Q: What does DFT-r2SCAN give for CaZnNI in Cmcm (temperature: 300)?
A: The four-phonon scattering fraction for heat-carrying modes at 300 K from the Boltzmann transport equation with r2SCAN is 16 % and the mean free path above which phonons carry half of the heat at 300 K (Boltzmann transport, r²SCAN) is 25.7 nm.

Task: estimate the r²SCAN+U result for Zn3WO6 in R3.
Answer: V/N 11 Å^3/atom

Q: What does DFT-r2SCAN give for Na2O2 (sodium peroxide) in P-62m?
A: The density ρ is 2.67 g/cm³, the energy relative to competing phases is -83 meV per atom and the atomization energy per atom is 3.16 eV/atom.
Experiment gives it a density of 2.55 g/cm³ (293 K).

Task: estimate the r²SCAN+rVV10 result for LiCaAlN2 in P21/c.
Answer: net magnetic moment μ 0.0 μB/atom

Q: What does DFT-r2SCAN give for ordered Rb0.5K0.5Cu2Si in R-3m?
A: The E_f is -0.1 eV/atom.

Q: What does phonons alone in PBEsol, at 300 K give for B1 yttrium monosulfide?
A: The electronic mean free path ℓ at T = 300 K is 5.3 nm.

Task: estimate the rev-vdW-DF2 result for YGaCCl2 in R3m.
Answer: net magnetic moment μ 0.0 μB/atom

Q: What does the Bethe-Salpeter equation (on r²SCAN's bands) give for K2TiBr6 (potassium hexabromotitanate) in Fm-3m (gap: G0W0)?
A: The BSE binding energy of the lowest singlet exciton is 1.131 eV, the energy difference ΔE between the lowest bright exciton and the lowest singlet state is 419 meV, the first bright exciton's total oscillator strength is 1.25 per nm³, the first bright exciton's oscillator strength in its most strongly absorbed polarisation is 1.2 per nm³ and the singlet–triplet exchange splitting of the lowest exciton is 129.9 meV.